DFT results

Ba3SrSn2O8 (Cm) | HSE (remark: doubtful: it includes the strain energy of another functional's geometry) | energy of mixing from Sr2SnO4 and Ba2SnO4 in the Cmce structure: 9.477 meV/atom